According to DFT (r2SCAN), an O atom (bonded to 2 In and 2 Zn; 2.73 Å from the defect) at interstitial H (charge -1; as H on metal; nearest metals In at 1.8 Å, Ga at 2.2 Å, Ga at 2.5 Å, Ga at 2.7 Å and In at 2.8 Å) in amorphous In-Ga-Zn-O (In:Ga:Zn = 1:4:1) (remark: not checked against measurements; a learned potential made the glass; usually not the lowest form at this charge; includes a lasting rearrangement of the glass; without the cell's charged background, about 0.2 eV higher per unit of positive charge; with the core hole its sign may differ) has an initial-state contribution to the O 1s binding energy shift from the average over O atoms in the defect-free film of -0.20 eV and an initial-state oxygen 1s core-electron binding energy minus that of the same atom without the defect of -0.16 eV.

At the DFT (r2SCAN) level, an O atom (bonded to 3 In and 1 Zn; 3.32 Å from the defect) at interstitial H (charge -1; as H on metal; nearest metals Zn at 1.6 Å, Zn at 1.8 Å, Zn at 3.0 Å, Zn at 3.6 Å and Ga at 3.7 Å) in amorphous In-Ga-Zn-O (In:Ga:Zn = 3:1:2) (remark: not checked against measurements; a learned potential made the glass; usually not the lowest form at this charge; includes a lasting rearrangement of the glass; without the cell's charged background, about 0.2 eV higher per unit of positive charge; with the core hole its sign may differ) shows an initial-state contribution to the O 1s binding energy shift from the average over O atoms in the defect-free film of -0.22 eV and an initial-state oxygen 1s core-electron binding energy minus that of the same atom without the defect of 0.15 eV.

At the DFT (r2SCAN) level, an O atom (bonded to 3 In and 1 Ga; 2.66 Å from the defect) at an O vacancy with one H 4.2 Å away (charge -1; as H on metal; the missing O was bonded to 2 In and 2 Ga; the metals nearest to the vacant site are In at 1.6 Å, Zn at 1.8 Å, Ga at 1.9 Å, Ga at 3.1 Å and Ga at 3.6 Å) in amorphous In-Ga-Zn-O (In:Ga:Zn = 2:3:1) (remark: not checked against measurements; a learned potential made the glass; it may ionize in a larger cell; metals trap two of the electrons, and in HSE06 such forms are almost never as stable as charge +1; without the cell's charged background, about 0.2 eV higher per unit of positive charge; with the core hole its sign may differ) shows an initial-state contribution to the O 1s binding energy shift from the average over O atoms in the defect-free film of -0.03 eV and an initial-state oxygen 1s core-electron binding energy minus that of the same atom without the defect of -0.01 eV.

At the DFT (r2SCAN) level, an O atom (bonded to 3 Ga; 3.92 Å from the defect) at an O vacancy holding one H (charge -1; as H on metal; the missing O was bonded to 3 Ga; nearest metals Ga at 1.4 Å, Ga at 1.5 Å, Ga at 2.6 Å, Ga at 2.8 Å and Ga at 3.4 Å) in a-Ga2O3 (remark: not checked against measurements; a learned potential made the glass; the structure isn't a minimum in HSE06; metals trap two of the electrons; without the cell's charged background, about 0.2 eV higher per unit of positive charge; with the core hole its sign may differ) shows an initial-state contribution to the O 1s binding energy shift from the average over O atoms in the defect-free film of 0.01 eV and an initial-state oxygen 1s core-electron binding energy minus that of the same atom without the defect of 0.01 eV.